First-principles data

We ran RPBE//rev-vdW-DF2 on the reaction HCOOH* → HCO* + OH* on Mo(110) precovered with 2.9 (CH3)3CN per nm² (1.75 nm² cell) (remark: the reactant is unbound in this method, so this means little) and found that its energy barrier for the surface reaction from the adsorbed initial state is 0.37 eV.
We ran binary-encounter-Bethe (BEB) theory on G0W0 levels//ωB97X-D3(BJ) on gaseous AlCl2(OH) (name: dichloro(hydroxo)aluminium) (remark: this method missed its lab check) and found that its peak value of the total electron ionisation cross-section Q_ion is 10.9 Å².
We ran LAK with a full core hole on r²SCAN geometries on an O atom (neighbours Zn at 1.99 Å (which has 4 O), Zn at 2.09 Å (4 O), In at 2.10 Å (5 O), In at 2.25 Å (6 O); 1.68 Å from the defect) at an O vacancy (charge +2; the missing O was bonded to 2 In and 2 Zn; nearest metals Zn at 1.9 Å, In at 1.9 Å, Zn at 2.0 Å, In at 2.5 Å and Zn at 3.0 Å) in a-InZnO (In:Zn = 1:2) (convolved with a 1 eV broadening function, energies calibrated on the observed peak of ZnO) (remark: not checked against measurements; a learned potential made the glass) and found that its O K-edge XAS peak cross-section (1st of 5 peaks) is 0.86 Mb, its O K-edge XAS peak cross-section (peak 2 of 5) is 0.83 Mb, its σ_peak (O K-edge XAS, peak 3 of 5) is 0.68 Mb, its cross section at the 4th of 5 maxima in the O K-edge XANES is 0.49 Mb and its cross section at the 5th of 5 maxima in the O K-edge XANES is 0.43 Mb.
We ran transition-state theory on HSE06-D3(BJ)//r²SCAN+rVV10 with a CCSD(T) cluster correction on the reaction Si3H8(g) + H* → Si2H5* + SiH4(g) (exchange with a surface group; the molecule's Si atom gives one of its own H atoms to the leaving group, and takes the surface's) at a surface Si atom on H-passivated Si(111) (slab area 1.15 nm² per cell) (remark: not checked against measurements) and found that its log10 of the number of barrier crossings per second per free site from the gas at 1 Torr and 400 °C is -9.3, its log10 of the number of barrier crossings per second per free site from the gas at 1 Torr and 600 °C is -6.7, its log10 of the number of barrier crossings per second per free site from the gas at 1 Torr and 800 °C is -5.1, its log10 of the number of barrier crossings per second per free site from the gas at 1 Torr and 1000 °C is -4.0, its log10 k for the surface reaction of the adsorbed reactant (k in s⁻¹, 400 °C) is -1.2 and its log10 k for the surface reaction of the adsorbed reactant (k in s⁻¹, 600 °C) is 1.8.
We ran HSE06 ΔSCF on a Si atom (bonded to 3 O at 1.59 Å and 1 F at 1.64 Å; bonded to the added F; 1.7 Å into the amorphous SiO2 from the interface) at an O vacancy with added F (charge +1; 0.5 Å into the amorphous SiO2 from the interface) in a stack of bilayer model 2 of a-SiO2 on top of a-InGaZnO4 (remark: atoms' shifts narrowly missed their lab check; one small model of the interface; includes a wider rearrangement of the stack; the frozen core made Si's shifts 12% too large in test molecules) and found that its XPS binding-energy shift of Si 2p from the same atom's defect-free value is 1.05 eV.
When the reaction HCl(g) → Cl(surface) + 1/2 H2(g) on Cl/Ru(10-10) with 1.1 Cl atoms nm⁻² adsorbed on the originally clean surface (0.92 nm^2 surface supercell) is calculated with rev-vdW-DF2//r²SCAN+rVV10 (remark: r2SCAN+rVV10 missed its lab check; its electronic state is in doubt; r2SCAN+rVV10's magnetism here may be an artefact), the mean reaction energy between zero coverage and this coverage is -1.76 eV.
We ran PBEsol ΔSCF on r²SCAN geometries on a pair made of a fluorine-for-oxygen substitution and a silicon-for-yttrium substitution in cubic yttria (Ia-3) (charge 0, on the Y site with 6 O at 2.25 to 2.33 Å, atom: F with 3 Y at 2.25 to 2.38 Å and 2 O at 2.82 to 2.83 Å, part of the defect) (remark: such values missed their lab check, which had only other elements) and found that its F 1s XPS chemical shift vs. F on the O site (q = +1) is -0.94 eV.
When an O atom (bonded to 3 Al at 1.75 to 1.82 Å; 2.6 Å from the defect's centre; 3.3 Å into the amorphous Al2O3 from the interface at the N face (000-1) of GaN) at interstitial H (charge -1; 3.2 Å into the amorphous Al2O3 from the interface at the N face (000-1) of GaN) in a stack of Al2O3 on GaN(0001) is calculated with PBEsol ΔSCF on HSE06 geometries (remark: atoms' shifts narrowly missed their lab check; one small model of the interface; the glass has partly ordered; includes a wider rearrangement of the stack), the XPS binding-energy shift of O 1s from the same atom's defect-free value is -0.59 eV, the O 1s chemical shift due to initial-state effects, relative to the same atom in the defect-free system is -0.51 eV and the final-state term of ΔEB(O 1s) relative to the same atom in the defect-free model is -0.08 eV.